Computed values

1. Cs₄CaH₄S [I4/m]: r2SCAN+rVV10 shear elastic modulus 9 GPa, elastic modulus 23 GPa
2. Cu₂BeSnSe₄ [I4̄], (100) surface: r²SCAN specific surface energy 0.65 J/m²
3. InV3O9 [C2/c]: r2SCAN (on a learned potential's structures, which DFT didn't relax again where its forces were small, with any size correction from that potential's own relaxations) diffusion barrier of interstitial copper along the most favourable path 0.42 eV
4. RbAg₂Se₂ [P4/mmm]: PBEsol ρ 6.16 g/cc, E_hull (compound itself excluded from the hull) 28 meV atom⁻¹, density of states at the Fermi energy 0.32 per eV per atom
5. AgMgZnAlO₄ [Pc]: HSE06 calculated bandgap energy 2.59 eV
6. ScGeTe₃ [P2₁/m]: r2SCAN+rVV10 bulk modulus K 30 GPa
7. Y₂SnTe [R3̄m]: r²SCAN V/N 30.3 Å³ per atom
8. Cu₂SeS [I4̄2d]: PBEsol V/N 18.2 Å³ per atom
9. In₂GaAlO₆ [Pna2₁]: r²SCAN formation energy from the elements -2.22 eV per atom
10. Pt₅Si₉ [P6₃/mmc]: r²SCAN ρ 9.13 g/cc, E_hull (compound itself excluded from the hull) 24 meV atom⁻¹, cohesive energy Ec 5.50 eV per atom, density of states at the Fermi energy 0.17 per eV per atom
11. FeRuIrGe [P4/nmm], (100) surface: r²SCAN E_ads(F) from r2SCAN -0.51 eV
12. CsTaS3 [Cmc21]: r2SCAN+rVV10 ρ 4.94 g/cc, E_hull (compound itself excluded from the hull) -41 meV atom⁻¹, cohesive energy Ec 5.04 eV per atom